Computed values

When BrCl5GeRbTl in Imm2 is calculated with HSE, the average distance from Tl to its 12 nearest neighbors is 3.605 angstrom.